DFT results

FeGaLa2O6 (space group R-3) by r²SCAN (remark: not the ground state; doubtful) => me* 3.77 m₀
MgCaSb (space group I4/mmm) by optB88-vdW => computed band gap 0.00 eV
LaSc (space group P-6m2) by LDA => formation enthalpy 0.11 eV per atom
Mo5Lu (space group P4/mmm), uniaxially strained by +0.5% along [100] by r²SCAN => V/N 17.0 A^3/atom
InTlCs2Te2 (space group Pm), superlattice period 1 + 1 by r²SCAN => average nearest-neighbor distance around Tl (CN = 3) 3.199 Å, average nearest-neighbor distance around In (CN = 3) 3.116 Å
MnBi2CuO6 (space group C2/m) by BEEF-vdW (remark: not the ground state) => formation enthalpy -1.24 eV per atom
AlLiRb2F6 (space group P-3m1) by HSE06 (remark: without LO-TO splitting) => top zone-centre optical mode 689 1/cm
SnHfO4 (space group C2/c) by MACE-MPA-0 (machine-learned potential) => V/N 11.6 A^3/atom